Simulation summary

When Cu4Al (space group No. 12) is calculated with r2SCAN, the density of states within about 0.4 eV of the Fermi level is 0.299 states/eV per atom.
We ran r2SCAN on the point defect Ge(Si)^{0} (site 1 of 4) in Sn5Ge3Si4 (space group No. 156) (vs. pure elements, 36 atoms/cell) and found that its defect formation energy is -0.14 eV.
We ran MACE-MPA-0 (machine-learned potential) on the point defect H(i)^{0} in Nb7Rh (space group No. 166) (32-site supercell, μ_Nb at the Nb-rich limit) and found that its defect formation energy is -0.26 eV.
We ran LDA on the point defect S(Pt)^{0} in ZrPtSSe3 (space group No. 6) (vs. pure elements, 24 atoms/cell) (remark: doubtful: it includes the strain energy of another functional's geometry) and found that its defect formation energy is 1.57 eV.
When the point defect Zn(Mg) in MgHfIr2 (space group No. 123) (1/8 substitution) is calculated with HSE06 (remark: doubtful: it includes the strain energy of another functional's geometry), the substitution energy is 0.42 eV.
When the (010) facet of RuCo5Al6 (space group No. 65) (18.1 Å thick layer) is calculated with r2SCAN, the density of states within about 0.2 eV of the Fermi level is 0.397 states/eV per atom.
When the (001) facet of PdPS (space group No. 198) (14.5 Å thick layer) is calculated with PBEsol, the mean distance to the nearest neighbour is 2.203 Å, the distance between the film's outermost nuclei is 12.86 Å and the shortest distance between two atoms is 2.106 Å.
When YScPd4Sn2 (space group No. 166) is calculated with r²SCAN+SOC, the theoretical band gap is 0.00 eV.
When Ca2IrZn6 (space group No. 164) is calculated with optPBE-vdW (remark: doubtful: it includes the strain energy of another functional's geometry), the energy of formation is -0.35 eV per atom.
When UBiTe (space group No. 129) is calculated with r2SCAN (remark: doubtful: it includes the strain energy of another functional's geometry), the energy of formation is -0.77 eV per atom.
When a 2D sheet of Sn2WMo2S10 (space group No. 8) (number of layers: 2) is calculated with HSE06+D3, the theoretical smallest direct gap is 0.953 eV.
We ran HSE06 on the point defect B(Te) in rock-salt GaTe (space group No. 225) (6.25% B substitution) and found that its density of states within about 0.4 eV of the Fermi level is 0.312 states/eV per atom.
When MgSc4AgZn2 (space group No. 166) is calculated with LDA, the density of states within about 0.2 eV of the Fermi level is 0.954 states/eV per atom.
We ran r²SCAN+rVV10 on the point defect V(O)^{0} (6-fold site) in Ba3GaO5 (space group No. 140) (cell size N_atoms = 36) and found that its density of states within about 0.4 eV of the Fermi level is 0.666 states/eV per atom.
When the (100) facet of Ca5LaN4 (space group No. 12) (7.6 Å thick layer) is calculated with r2SCAN, the mean distance to the nearest neighbour is 2.429 Å, the distance between the film's outermost nuclei is 4.976 Å and the shortest distance between two atoms is 2.376 Å.
When the (100) facet of ordered Cs0.5Rb0.5HCl2 (space group No. 97) (3.6 Å thick layer) is calculated with HISS+SOC (remark: doubtful: it includes the strain energy of another functional's geometry), the surface energy is 0.12 J/m².